First-principles data

According to HSE06 + SOC, the MgS₀.₅Se₀.₄₃₇₅Te₀.₀₆₂₅/In₀.₄₃₇₅Ga₀.₅₆₂₅As₀.₈₁₂₅P₀.₁₂₅Sb₀.₀₆₂₅ heterojunction, strained to InP (110) has a valence band offset (MgS₀.₅Se₀.₄₃₇₅Te₀.₀₆₂₅ relative to In₀.₄₃₇₅Ga₀.₅₆₂₅As₀.₈₁₂₅P₀.₁₂₅Sb₀.₀₆₂₅) of -1.743 eV, a theoretical band gap E_g of MgS₀.₅Se₀.₄₃₇₅Te₀.₀₆₂₅ of 3.305 eV and a theoretical band gap E_g of In₀.₄₃₇₅Ga₀.₅₆₂₅As₀.₈₁₂₅P₀.₁₂₅Sb₀.₀₆₂₅ of 0.589 eV.

At the a dielectric-dependent hybrid + SOC level, the β-Al₀.₇₅In₀.₅Ga₀.₇₅O₃/β-Al₁.₂₅In₀.₂₅Ga₀.₅O₃ heterojunction, strained to β-Ga₂O₃ (001) (remark: this method failed a lab check: barrier for holes) shows a valence band offset (β-Al₀.₇₅In₀.₅Ga₀.₇₅O₃ relative to β-Al₁.₂₅In₀.₂₅Ga₀.₅O₃) of 0.345 eV.

At the HSE06 + SOC level, the Cd₀.₂₅Mg₀.₇₅S₀.₈₇₅Se₀.₁₂₅/Ge heterojunction, strained to Ge (110) shows a valence band offset (Cd₀.₂₅Mg₀.₇₅S₀.₈₇₅Se₀.₁₂₅ relative to Ge) of -2.562 eV, a theoretical band gap E_g of Cd₀.₂₅Mg₀.₇₅S₀.₈₇₅Se₀.₁₂₅ of 3.524 eV and a theoretical band gap E_g of Ge of 0.716 eV.

According to HSE06 + SOC, In0.4375Ga0.5625As0.125P0.875/MgS0.75Se0.125Te0.125 on GaAs(110) has a valence band offset (In₀.₄₃₇₅Ga₀.₅₆₂₅As₀.₁₂₅P₀.₈₇₅ relative to MgS₀.₇₅Se₀.₁₂₅Te₀.₁₂₅) of 1.072 eV, a theoretical band gap E_g of In₀.₄₃₇₅Ga₀.₅₆₂₅As₀.₁₂₅P₀.₈₇₅ of 1.813 eV and a theoretical band gap E_g of MgS₀.₇₅Se₀.₁₂₅Te₀.₁₂₅ of 3.281 eV.

At the a dielectric-dependent hybrid + SOC level, the KTaO₃/SrZrO₃ heterojunction, strained to PrScO₃ (001) shows a valence band offset (KTaO₃ relative to SrZrO₃) of 0.404 eV, a theoretical band gap E_g of KTaO₃ of 3.677 eV and a theoretical band gap E_g of SrZrO₃ of 5.876 eV.

According to a dielectric-dependent hybrid + SOC, the AgTaₓNb₁₋ₓO₃ (x = 0.75)/K₀.₅Na₀.₅Ta₀.₇₅Nb₀.₂₅O₃ heterojunction, strained to AgTa₀.₇₅Nb₀.₂₅O₃ (001) has a valence band offset (AgTa₀.₇₅Nb₀.₂₅O₃ relative to K₀.₅Na₀.₅Ta₀.₇₅Nb₀.₂₅O₃) of 0.740 eV, a theoretical band gap E_g of AgTa₀.₇₅Nb₀.₂₅O₃ of 2.903 eV and a theoretical band gap E_g of K₀.₅Na₀.₅Ta₀.₇₅Nb₀.₂₅O₃ of 3.666 eV.

According to HSE06 + SOC, the Ge/GaAs₁₋ₓPₓ (x = 0.125) heterojunction, strained to Ge (110) has a valence band offset (Ge relative to GaAs₀.₈₇₅P₀.₁₂₅) of 0.617 eV, a theoretical band gap E_g of Ge of 0.716 eV and a theoretical band gap E_g of GaAs₀.₈₇₅P₀.₁₂₅ of 1.388 eV.

According to a dielectric-dependent hybrid + SOC, the β-AlInₓGa₁₋ₓO₃ (x = 0.25)/β-Ga₂O₃ heterojunction, strained to β-Al₀.₇₅Ga₁.₂₅O₃ (010) (remark: this method failed a lab check: barrier for holes) has a valence band offset (β-AlIn₀.₂₅Ga₀.₇₅O₃ relative to β-Ga₂O₃) of -0.017 eV.